First-principles data

r²SCAN + spin-orbit coupling gives holes in Ca3Rh(CN)3 [P63/m] (remark: The undoped crystal's own electrons and holes change the coefficient by 10 μV/K or more up to 10¹⁸ per cm³ at 600 K and up to 10¹⁹ at 900 K, and the second set's often at heavier doping and lower temperature too. Those values, of which some even have their sign reversed, hang on the gap, and on giving electrons and holes the same relaxation time. r2SCAN usually makes a gap too narrow. HSE06 gives these bands a gap of 1.29 eV) a thermopower S with 1e+18 carriers/cm³ at 300 K of 772 uV/K, a thermopower S with 1e+19 carriers/cm³ at 300 K of 573 uV/K, a thermopower S with 1e+20 carriers/cm³ at 300 K of 375 uV/K and a thermopower S with 1e+21 carriers/cm³ at 300 K of 178 uV/K.
hybrid DFT (HSE06) predicts that Sn2IF3 [Cmcm, no. 63] has a high-frequency relative permittivity of 4.39, an index of refraction (n) of 2.10, an optical birefringence of 0.220, a below-bandgap Fresnel reflectance of 0.125 and an electronic polarizability of 17.5 Å³ per formula unit.